We ran r2SCAN+rVV10 on Li adatom on a free-standing graphene monolayer with one missing C atom (TS for passing through the sheet) and found that its distance from the sheet's mid-plane is 0.00 Å, its Bader charge of Li is 0.82 e, its Hirshfeld moment of Li is 0.02 μB, its net spin moment is 1 μB, its shortest Li-C distance is 1.67 Å and its deformation energy of the sheet is 1.64 eV.